First-principles data

Calculations on the F_O-N_O associate in zirconium silicate (ZrSiO4) (space group I4_1/amd) (charge +1, spin 1/2, about Cs symmetry, nucleus: Zr with 6 O at 2.07 to 2.25 Å, 1 N at 2.22 Å and 1 F at 2.61 Å, 2.22 Å from the atom with the most spin) with PBEsol on HSE06 geometries yield a ⁹¹Zr nuclear quadrupole coupling constant (NQCC) of -48.0 MHz and an atomic spin population (Voronoi partitioning) of -0.005 electrons.
Calculations on the loss of one CH3CH(CH3)O ligand from adsorbed TiO(CH3CH(CH3)O)2, giving TiO(CH3CH(CH3)O)* and CH3CH(CH3)O*, on N/Ti-terminated TiN(100) with optB88-vdW//rev-vdW-DF2 (remark: this method puts whole depositions too far uphill) yield a ΔE of reaction with adsorbates at infinite separation of 1.21 eV.